formula, symmetry, case, theory, remark, result
tetragonal Bi₂SmO₄I, "P4/mmm, no. 123", negative charge carriers (e⁻), HSE06 hybrid DFT, -, "Seebeck coefficient (1e+18 cm⁻³ doping, 300 K) -319 μV K⁻¹; Seebeck coefficient (1e+19 cm⁻³ doping, 300 K) -140 μV K⁻¹; Seebeck coefficient (1e+20 cm⁻³ doping, 300 K) -38 μV K⁻¹"
CeHf3O8, P-1, -, r2SCAN meta-GGA, -, average ħω_LO 70 meV
orthorhombic Ti₂HfSb, "Cmcm, no. 63", -, r2SCAN meta-GGA, -, D(EF) with spin-orbit interaction 0.42 per eV per atom
monoclinic In₂Ba₅O₂, "C2/m, no. 12", -, r2SCAN+rVV10, -, formation enthalpy -1.50 eV atom⁻¹
tetragonal InAg₂BSe₄, "I4̄, no. 82", valence-band holes, r2SCAN + SOC, "The undoped crystal's own electrons and holes change the coefficient by 10 μV/K or more up to 10¹⁸ per cm³ at 900 K, and the second set's often at heavier doping and lower temperature too. Those values hang on the gap, and on giving electrons and holes the same relaxation time. r2SCAN usually makes a gap too narrow. HSE06 gives these bands a gap of 1.51 eV", "Seebeck coefficient (1e+18 cm⁻³ doping, 600 K) 723 μV K⁻¹; Seebeck coefficient (1e+19 cm⁻³ doping, 600 K) 525 μV K⁻¹; Seebeck coefficient (1e+20 cm⁻³ doping, 600 K) 331 μV K⁻¹; Seebeck coefficient (1e+21 cm⁻³ doping, 600 K) 154 μV K⁻¹"
VS3O9, Cc, -, r2SCAN+U, -, mean V on-site force constant 236 N/m; mean S on-site force constant 1011 N/m; mean O on-site force constant 367 N/m
PdP3, Im-3, -, r2SCAN meta-GGA, -, "(1/ρ)(dρ/dT) at 300 K 0.43 % per K; ρ(77 K) 8.1 μΩ cm; ρ_wire (8 nm, 300 K, best of three axes) 120 μΩ cm; current-weighted electron mean free path at 300 K 3.1 nm; Drude scattering time τ at 300 K 8.2 fs; electronic heat conductivity λe at 300 K by the Wiedemann–Franz–Lorenz law 7.9 W/mK"
monoclinic AlGaCu₂Se₂S₂, "C2, no. 5", at T = 600 K, r2SCAN meta-GGA, -, lattice heat conductivity 2.9 W/mK; isotopically pure κph 2.9 W/mK; lattice thermal conductivity at a crystallite size of 100 nm 1.6 W/mK; phonon thermal diffusivity Dph 1.4 mm²/s; isochoric heat capacity Cv 2.02 MJ/(m³ K); heat-capacity-weighted anharmonic linewidth-to-frequency ratio in percent 6.2
βII-MnLi₂SiO₄, -, -, r2SCAN+U, -, mean Li on-site force constant 81 N/m; mean Mn on-site force constant 173 N/m; mean Si on-site force constant 722 N/m; mean O on-site force constant 278 N/m
monoclinic KH₃PO₃F, "P2₁/c, no. 14", -, r2SCAN meta-GGA, -, centroid of the K-projected phonon DOS 123 cm-1; centroid of the H-projected phonon DOS 1478 cm-1; centroid of the P-projected phonon DOS 564 cm-1; centroid of the O-projected phonon DOS 471 cm-1; centroid of the F-projected phonon DOS 224 cm-1
monoclinic In₃BiS₄, "Cc, no. 9", valence-band holes, r2SCAN + SOC, "The undoped crystal's own electrons and holes change the coefficient by 10 μV/K or more up to 10¹⁸ per cm³ at 600 K and up to 10¹⁹ at 900 K, and the second set's often at heavier doping and lower temperature too. Those values, of which some even have their sign reversed, hang on the gap, and on giving electrons and holes the same relaxation time. r2SCAN usually makes a gap too narrow. HSE06 gives these bands a gap of 1.05 eV", "Seebeck coefficient (1e+18 cm⁻³ doping, 300 K) 562 μV K⁻¹; Seebeck coefficient (1e+19 cm⁻³ doping, 300 K) 367 μV K⁻¹; Seebeck coefficient (1e+20 cm⁻³ doping, 300 K) 195 μV K⁻¹; Seebeck coefficient (1e+21 cm⁻³ doping, 300 K) 65 μV K⁻¹"
cubic MnY₂S₄, "Fd3̄m, no. 227", -, r2SCAN meta-GGA, -, vibrational free energy F_vib at T = 50 K 36 meV atom⁻¹; vibrational free energy F_vib at T = 100 K 33 meV atom⁻¹; vibrational free energy F_vib at T = 200 K 17 meV atom⁻¹; vibrational free energy F_vib at T = 298 K -10 meV atom⁻¹; vibrational free energy F_vib at T = 600 K -134 meV atom⁻¹; vibrational free energy F_vib at T = 1000 K -356 meV atom⁻¹
Sr3GeO5, I4cm, -, r2SCAN meta-GGA, -, αe 2.75; electron polaron binding energy 135 meV; conduction-band polaron mass 0.72 m_e; average ħω_LO 47 meV
trigonal Sr₃Ga₃Ge₂NbO₁₄, "P321, no. 150", -, r2SCAN meta-GGA, without LO-TO splitting, highest phonon wavenumber at q = 0 (without LO–TO splitting) 829 cm-1
orthorhombic Tb₂SrO₄, "Pnma, no. 62", -, r2SCAN meta-GGA, -, αe 2.83; electron polaron binding energy 177 meV; conduction-band polaron mass 1.4 m_e; average ħω_LO 61 meV
tetragonal PtLaGe, "I4₁md, no. 109", -, PBEsol + SOC, -, a-axis plasma energy 3.0 eV; ωp (E ∥ c) 2.8 eV